| formula | symmetry | system | functional | remark | result | experiment |
|---|---|---|---|---|---|---|
| hexagonal RbZnCO3F | P-6m2 | - | r²SCAN | - | mean electron effective mass 0.41 m_e | - |
| wurtzite AlAs | - | - | GGA-PBEsol | - | lowest optical phonon at the zone centre (negative if imaginary) 66.91 cm⁻¹; mean electronic relative permittivity 9.594; long-wavelength refractive index (mean over directions) 3.097 | AlAs (phase not stated): electronic permittivity 8.16 (printed as refractive index squared); AlAs (zincblende, F-43m): refractive index 3.3 (at 500 nm) |
| trigonal AsBNP | P3m1 | - | revPBE+D3(BJ) | - | volume 13.2 Å³/atom | - |
| orthorhombic FeSbS4 | Cmmm | - | DFT-LDA | doubtful: it includes the strain energy of another functional's geometry | formation energy -0.19 eV/atom | - |
| monoclinic Ge5Si11 | Pm | +1% equibiaxial strain in (001) | PBE0@PBE | - | calculated smallest direct gap 1.730 eV | - |
| rhombohedral Ni3Au | R-3m | applied [1-100]–[11-20] shear of +2.25% | SevenNet-l3i5 (machine-learned potential) | - | energy relative to the unstrained cell 1.237 meV/atom; shear stress 1.340 GPa | - |
| Ag4Te3 | R-3m | - | RPBE | doubtful: it includes the strain energy of another functional's geometry | formation energy 0.05 eV/atom | - |
| monoclinic HfPtS4 | P2/m | - | DFT-LDA | - | calculated band gap 0.56 eV | - |
| tetragonal PbTiO3 | - | - | GGA-PBE | doubtful | mean electron effective mass 1.05 m_e | - |
| orthorhombic MgScYO4 | Aem2 | pressure: 6 GPa | GGA-PBE | - | calculated smallest direct gap 3.660 eV | - |
| HfZr2SiO8 | P2/m | - | GGA-PBEsol | - | formation energy -3.25 eV/atom | - |
| hexagonal FeTaS4 | P-6m2 | - | rev-vdW-DF2 | - | volume 17.7 Å³/atom | - |